Formula & Symmetry & Method & Remark & Energy of formation [eV/atom] \\
\hline
orthorhombic CoNiCu$_3$ intermetallic & Imm2 & rMS-RPBEl & doubtful: it includes the strain energy of another functional's geometry & 0.05 \\